## MgVO(PO₄) [P-1]
r2SCAN+U results
V 3d electron count per atom (filled states): 3.1
occupied V 3d band center relative to the valence band maximum: -2.55 eV
P 3p electron count per atom (filled states): 1.0
occupied P 3p band center relative to the valence band maximum: -7.97 eV
O 2p electron count per atom (filled states): 5.1
occupied O 2p band center relative to the valence band maximum: -5.29 eV

## Bi₃TeS₂ [P-3m1]
r2SCAN+rVV10 results
Bi 6s electron count per atom (filled states): 1.9
centre of gravity of the occupied Bi 6s states with respect to the Fermi energy: -11.09 eV
Bi 6p electron count per atom (filled states): 2.6
Te 5s electron count per atom (filled states): 1.9
centre of gravity of the occupied Te 5s states with respect to the Fermi energy: -11.51 eV
Te 5p electron count per atom (filled states): 4.3

## Np₂O₃Cl₄ [P-1]
r2SCAN+rVV10 results
Np 6d electron count per atom (filled states): 1.6
occupied Np 6d band center relative to the valence band maximum: -3.52 eV
Np 5f electron count per atom (filled states): 3.6
occupied Np 5f band center relative to the valence band maximum: -1.34 eV
O 2p electron count per atom (filled states): 4.4
occupied O 2p band center relative to the valence band maximum: -3.17 eV

## eta-carbide Mo₆Co₆C
DFT (r2SCAN) results
Mo 4d electron count per atom (filled states): 5.2
centre of gravity of the occupied Mo 4d states with respect to the Fermi energy: -2.84 eV
Co 3d electron count per atom (filled states): 7.7
centre of gravity of the occupied Co 3d states with respect to the Fermi energy: -2.83 eV
C 2p electron count per atom (filled states): 3.2
centre of gravity of the occupied C 2p states with respect to the Fermi energy: -5.01 eV

## SrRuSi [P4/nmm]
DFT (r2SCAN) results
Ru 4d electron count per atom (filled states): 7.7
centre of gravity of the occupied Ru 4d states with respect to the Fermi energy: -2.49 eV
Si 3p electron count per atom (filled states): 3.0
centre of gravity of the occupied Si 3p states with respect to the Fermi energy: -3.10 eV

## Zr₃Ti₃SiAs₂ [P-62m]
DFT (r2SCAN) results
As 4s electron count per atom (filled states): 1.5
centre of gravity of the occupied As 4s states with respect to the Fermi energy: -12.14 eV
As 4p electron count per atom (filled states): 3.8
centre of gravity of the occupied As 4p states with respect to the Fermi energy: -4.27 eV

## LaGdH₂I₄ [P-6m2]
r2SCAN+rVV10 results
La 5d electron count per atom (filled states): 2.0
La 4f electron count per atom (filled states): 0.2
occupied La 4f band center relative to the valence band maximum: -1.23 eV
Gd 5d electron count per atom (filled states): 2.0
Gd 4f electron count per atom (filled states): 7.1
occupied Gd 4f band center relative to the valence band maximum: -4.33 eV

## K3HTe [Pm-3m]
r2SCAN+rVV10 results
Te 5p electron count per atom (filled states): 5.3
occupied Te 5p band center relative to the valence band maximum: -0.45 eV

## Pa2PuO7 [R-3m]
DFT (r2SCAN) results
Pa 6d electron count per atom (filled states): 1.5
occupied Pa 6d band center relative to the valence band maximum: -3.85 eV
Pa 5f electron count per atom (filled states): 1.4
occupied Pa 5f band center relative to the valence band maximum: -2.35 eV
Pu 6d electron count per atom (filled states): 1.3
occupied Pu 6d band center relative to the valence band maximum: -4.04 eV

## RbTlGeI₄ [I4mm]
r2SCAN+rVV10 results
Rb 4p electron count per atom (filled states): 6.0
occupied Rb 4p band center relative to the valence band maximum: -11.21 eV
Tl 6s electron count per atom (filled states): 2.0
occupied Tl 6s band center relative to the valence band maximum: -5.30 eV
Tl 6p electron count per atom (filled states): 0.8
Ge 4s electron count per atom (filled states): 1.9

## VFe3 [Fm-3m]
DFT (r2SCAN) results
V 3d electron count per atom (filled states): 3.9
centre of gravity of the occupied V 3d states with respect to the Fermi energy: -2.54 eV
Fe 3d electron count per atom (filled states): 6.8
centre of gravity of the occupied Fe 3d states with respect to the Fermi energy: -2.72 eV

## LaVO3 [Imma]
r2SCAN+U results
La 5d electron count per atom (filled states): 1.1
occupied La 5d band center relative to the valence band maximum: -4.67 eV
La 4f electron count per atom (filled states): 0.2
occupied La 4f band center relative to the valence band maximum: -3.66 eV
V 3d electron count per atom (filled states): 3.1
occupied V 3d band center relative to the valence band maximum: -2.55 eV

## CaSnCl6 [C2/m]
r2SCAN+rVV10 results
Sn 5s electron count per atom (filled states): 1.0
occupied Sn 5s band center relative to the valence band maximum: -7.89 eV
Sn 5p electron count per atom (filled states): 1.7
Cl 3p electron count per atom (filled states): 5.5
occupied Cl 3p band center relative to the valence band maximum: -1.37 eV

## Lu₅Sn₃O [P6₃/mcm]
DFT (r2SCAN) results
Lu 5d electron count per atom (filled states): 2.0
centre of gravity of the occupied Lu 5d states with respect to the Fermi energy: -2.77 eV
Lu 4f electron count per atom (filled states): 14
centre of gravity of the occupied Lu 4f states with respect to the Fermi energy: -5.41 eV
Sn 5s electron count per atom (filled states): 1.2
centre of gravity of the occupied Sn 5s states with respect to the Fermi energy: -7.93 eV

## ZrRuSn [P-62m]
DFT (r2SCAN) results
Zr 4d electron count per atom (filled states): 3.0
centre of gravity of the occupied Zr 4d states with respect to the Fermi energy: -2.33 eV
Ru 4d electron count per atom (filled states): 7.5
centre of gravity of the occupied Ru 4d states with respect to the Fermi energy: -2.26 eV
Sn 5s electron count per atom (filled states): 1.3
centre of gravity of the occupied Sn 5s states with respect to the Fermi energy: -8.31 eV

## V₅CrRu₂ [I4/mmm]
DFT (r2SCAN) results
V 3d electron count per atom (filled states): 3.9
centre of gravity of the occupied V 3d states with respect to the Fermi energy: -2.01 eV
Cr 3d electron count per atom (filled states): 5.2
centre of gravity of the occupied Cr 3d states with respect to the Fermi energy: -1.88 eV
Ru 4d electron count per atom (filled states): 7.3
centre of gravity of the occupied Ru 4d states with respect to the Fermi energy: -3.32 eV